Calculated properties

Compound & Symmetry & System & Functional & DOS within ~0.4 eV of EF [states/eV per atom] \\
\hline
InZnRhZr & #216 & W substitutional on Zr, 1/8 substitution & PBEsol & 0.271 \\